formula, space group, theory, result
triclinic ZnCoO₃, P1̄, r²SCAN+U, magnitude of the Co quadrupole coupling constant 157 MHz; highest Co NQR frequency 33.6 MHz
Na2BiInS4, P2/m, DFT-r2SCAN, magnitude of the In quadrupole coupling constant 26.6 MHz; highest In NQR frequency 4.42 MHz